1. transition state of the oxygen-transfer reaction Co(CH2CHCH2)(CO)2 + N2O → CoO(CH2CHCH2)(CO)2 + N2 in the gas phase, triplet path: ωB97X-D3(BJ) N-O distance (breaking bond) 1.58 angstrom, Mayer bond index of the breaking N···O bond 0.70, forming Co–O bond length 2.01 angstrom, MBO of the forming Co–O bond 0.60